* Y2IrGe2 (C2/m): hybrid DFT (HSE06) net magnetic moment 0.00 μB/atom
* Al₅Bi₃O₁₂ (#230): hybrid DFT (HSE06) net magnetic moment 0.00 μB/atom
* AcCu₉Li₂ (#127): DFT (r2SCAN) net magnetic moment 0.00 μB/atom
* AgAsIn₂S₂ (#119): DFT (r2SCAN) net magnetic moment 0.00 μB/atom
* C15 Ni₂Pr: DFT (r2SCAN) (remark: 4f moments left out) net magnetic moment 0.00 μB/atom
* L12 hafnium trialuminide: DFT (r2SCAN) net magnetic moment 0.00 μB/atom
* Y₅Zn₂ (#15): DFT (r2SCAN) (remark: the magnetic order is undecided) net magnetic moment 0.09 μB/atom
* Ca₂₄LiMg₇O₃₂ (#69): r²SCAN0 net magnetic moment 0.00 μB/atom